DFT results

- Ba2Pt5Au5 (space group Pmmm, No. 47), Sr on the Ba site (next to 6 Au and 12 Pt), substitution level 1/4: r2SCAN substitution energy E_sub -0.03 eV
- ZrMnGe2 (space group P4/nmm), Zn substituting for Mn, 1 in 8: HSE06 substitution energy E_sub 0.08 eV
- In2AlBSb4 (space group Pmm2), Ga substituting for B, 1 in 4: r2SCAN+D3(BJ) substitution energy E_sub -2.19 eV
- Rb2MgCdF6 (space group P4/mmm, No. 123), Cl on the F site (next to 2 Cd), substitution level 1/18: r2SCAN+D3(BJ)-ATM substitution energy E_sub 2.57 eV
- CuSnSb (space group F-43m), Zn substituting for Cu, 1 in 8: PBEsol (remark: doubtful) substitution energy E_sub 0.37 eV
- antiferrodistortive strontium titanate, Mg on the Ti site, substitution level 1/8: PBEsol substitution energy E_sub 6.11 eV
- kesterite Cu2ZnSnSe4 (space group I-4), I substituting for Se, 1 in 20: WC (remark: doubtful: it includes the strain energy of another functional's geometry) substitution energy E_sub 0.10 eV
- La8As3PS4 (space group R-3m, No. 166), Te on the S site (site 2 of 2), substitution level 1/8: HSE06 (remark: doubtful: it includes the strain energy of another functional's geometry) substitution energy E_sub 1.40 eV
- stannite Cu2CdSnTe4, P on the Te site, substitution level 1/16: HSE06 (remark: doubtful: it includes the strain energy of another functional's geometry) substitution energy E_sub 1.29 eV
- α-tantalum hemicarbide (space group P-3m1, No. 164), Lu on the Ta site, substitution level 1/18: PBEsol substitution energy E_sub 1.30 eV
- Sn5Ge5Si2 (space group Pm, No. 6), In on the Ge site (next to 1 Ge and 3 Sn), substitution level 1/10: revTPSS (remark: doubtful: it includes the strain energy of another functional's geometry) substitution energy E_sub 0.66 eV
- ScIn2S4 (space group Imma, No. 74), Sn on the In site (4-fold site), substitution level 1/8: PBEsol substitution energy E_sub 0.31 eV
- SrCoGa5 (space group P4/mmm, No. 123), La on the Sr site, substitution level 1/4: r2SCAN+SOC substitution energy E_sub -1.30 eV
- rock-salt tin telluride (space group Fm-3m, No. 225), S on the Te site, substitution level 1/16: HSE06 (remark: doubtful: it includes the strain energy of another functional's geometry) substitution energy E_sub 0.06 eV
- MgTl2SiSe4 (space group I-42m, No. 121), P on the Se site, substitution level 1/16: PET-OMat-S+D3(BJ) (machine-learned potential) substitution energy E_sub 1.83 eV
- Ti4Fe3Pd (space group P4/mmm, No. 123), Ru on the Fe site (site 1 of 3), substitution level 1/12: PBEsol substitution energy E_sub -0.56 eV
- ScHf2NbO8 (space group C2, No. 5), N on the O site (4-fold site), substitution level 1/16: HSE06 substitution energy E_sub 5.46 eV
- Ti3Al (space group P63/mmc), W substituting for Ti, 1 in 18: r2SCAN substitution energy E_sub 0.46 eV
- MoMnGaC (space group P-3m1, No. 164), Sn on the Ga site, substitution level 1/8: PBEsol substitution energy E_sub 0.63 eV
- Mg2InBi (space group P4/mmm), Sb substituting for Bi, 1 in 8: PET-MAD-S 1.6 (machine-learned potential) substitution energy E_sub -0.18 eV
- Co8PdS8 (space group I4/mmm), Ni substituting for Co, 1 in 16: PBEsol substitution energy E_sub 0.22 eV
- Lu2C3N6 (space group R32, No. 155), As on the N site, substitution level 1/18: r2SCAN substitution energy E_sub 2.59 eV
- zinc-blende GaAs (space group F-43m), Re substituting for Ga, 1 in 16: PBEsol substitution energy E_sub 3.18 eV
- Ir2AuZn3 (space group C2/m, No. 12), Ga on the Zn site (8-fold site), substitution level 1/12: HSE06 substitution energy E_sub -0.49 eV
- ordered HgSe0.5Te0.5 (space group P3m1, No. 156), P on the Te site (site 1 of 3), substitution level 1/9: PET-OMAD-S+D3(BJ) (machine-learned potential) substitution energy E_sub 0.64 eV
- CdAlSbSe (space group R3m), Bi substituting for Sb, 1 in 16: r2SCAN substitution energy E_sub 0.55 eV
- alpha-molybdenum ditelluride, P on the Mo site, substitution level 1/8: PET-OMat-S (machine-learned potential) (remark: doubtful: it includes the strain energy of another functional's geometry) substitution energy E_sub 2.50 eV
- BaPtAs2O8 (space group C2/m, No. 12), Sn on the As site, substitution level 1/6: r2SCAN (remark: doubtful: two programs disagree under PBEsol) substitution energy E_sub 1.76 eV
- zinc orthovanadate (space group Cmce, No. 64), Bi on the vanadium site, substitution level 1/4: r2SCAN substitution energy E_sub 6.96 eV
- Ga4Al3N5P2 (space group Cm, No. 8), Ge on the Ga site (site 3 of 4), substitution level 1/8: mBEEF (remark: doubtful: it includes the strain energy of another functional's geometry) substitution energy E_sub 2.22 eV
- 6H-Ba4Ta2O9 (space group P6_3/m, No. 176), Cd on the Ta site, substitution level 1/4: r2SCAN+D3(BJ) substitution energy E_sub 12.78 eV
- MgBeSn2P4 (space group I-4, No. 82), In on the Mg site, substitution level 1/4: LDA (remark: doubtful: it includes the strain energy of another functional's geometry) substitution energy E_sub 1.17 eV